First-principles data

1. Ga4Al2O9 (No. 12), temperature: 300, mass of: Al, mass: 69.7: Boltzmann equation in the hybrid HSE06, with Al's mass set to 69.7 direction-averaged lattice thermal conductivity κ_lat at 300 K from the HSE06 phonon BTE with one element's atomic mass altered 16.82 W/mK, lattice thermal conductivity along the most conductive direction at 300 K from the Boltzmann transport equation (HSE06, atomic mass of one element changed) 20.02 W/mK, lattice thermal conductivity along the least conductive direction at 300 K (BTE, HSE06, atomic mass of one element changed) 13.92 W/mK, phonon thermal conductivity anisotropy (highest/lowest direction) at 300 K from the Boltzmann equation in HSE06, with mass substitution on one element 1.44, HSE06-BTE mean phonon thermal conductivity κph at 300 K with no isotope disorder and the mass of one element substituted 16.92 W/mK, average fractional linewidth Γ/ω at T = 300 K from the HSE06 phonon BTE with a fictitious mass for one atomic species 1.26 %
2. tetragonal perovskite PbVO3, temperature: 300, grain: 50, mass of: Pb, mass: 40.0: Boltzmann equation in the hybrid HSE06, with Pb's mass set to 40 (remark: without scattering by spins) direction-averaged lattice thermal conductivity κ_lat at 300 K from the HSE06 phonon BTE with one element's atomic mass altered 13.32 W/mK, lattice thermal conductivity along the most conductive direction at 300 K from the Boltzmann transport equation (HSE06, atomic mass of one element changed) 16.59 W/mK, lattice thermal conductivity along the least conductive direction at 300 K (BTE, HSE06, atomic mass of one element changed) 6.79 W/mK, phonon thermal conductivity anisotropy (highest/lowest direction) at 300 K from the Boltzmann equation in HSE06, with mass substitution on one element 2.44, HSE06-BTE mean phonon thermal conductivity κph at 300 K with no isotope disorder and the mass of one element substituted 13.34 W/mK, lattice thermal conductivity along the a axis at 300 K from the Boltzmann transport equation using HSE06, with the mass of one element altered 16.59 W/mK
3. Mg3NiO4 (Pm-3m), temperature: 300, mass of: Ni, mass: 24.3: Boltzmann equation in the hybrid HSE06, with Ni's mass set to 24.3 (remark: without scattering by spins) direction-averaged lattice thermal conductivity κ_lat at 300 K from the HSE06 phonon BTE with one element's atomic mass altered 58.02 W/mK, lattice thermal conductivity along the most conductive direction at 300 K from the Boltzmann transport equation (HSE06, atomic mass of one element changed) 58.02 W/mK, lattice thermal conductivity along the least conductive direction at 300 K (BTE, HSE06, atomic mass of one element changed) 58.02 W/mK, phonon thermal conductivity anisotropy (highest/lowest direction) at 300 K from the Boltzmann equation in HSE06, with mass substitution on one element 1.00, HSE06-BTE mean phonon thermal conductivity κph at 300 K with no isotope disorder and the mass of one element substituted 63.58 W/mK, lattice thermal conductivity along the a axis at 300 K from the Boltzmann transport equation using HSE06, with the mass of one element altered 58.02 W/mK
4. β-Y2Si2O7 (No. 12), temperature: 300, grain: 20, mass of: Y, mass: 114.8: Boltzmann equation in the hybrid HSE06, with Y's mass set to 114.8 direction-averaged lattice thermal conductivity κ_lat at 300 K from the HSE06 phonon BTE with one element's atomic mass altered 9.14 W/mK, lattice thermal conductivity along the most conductive direction at 300 K from the Boltzmann transport equation (HSE06, atomic mass of one element changed) 11.16 W/mK, lattice thermal conductivity along the least conductive direction at 300 K (BTE, HSE06, atomic mass of one element changed) 7.01 W/mK, phonon thermal conductivity anisotropy (highest/lowest direction) at 300 K from the Boltzmann equation in HSE06, with mass substitution on one element 1.59, HSE06-BTE mean phonon thermal conductivity κph at 300 K with no isotope disorder and the mass of one element substituted 9.15 W/mK, average fractional linewidth Γ/ω at T = 300 K from the HSE06 phonon BTE with a fictitious mass for one atomic species 1.57 %